crystal; symmetry; method; result
Cd3SnP2S2; P-4m2; r²SCAN+rVV10; calculated band gap 0.86 eV
Cs2BaI4; R-3; r²SCAN; heat of formation -1.90 eV atom⁻¹
MgCo8Ru3; P-3m1; r²SCAN; "mass per unit volume 9.05 g/cm^3; decomposition energy (negative if stable) 226 meV per atom; atomization energy per atom 4.66 eV atom⁻¹; D(E_F) 1.01 per eV per atom"
LaIrS3; Pnma; r²SCAN; "mass per unit volume 7.21 g/cm^3; decomposition energy (negative if stable) 11 meV per atom; atomization energy per atom 5.48 eV atom⁻¹"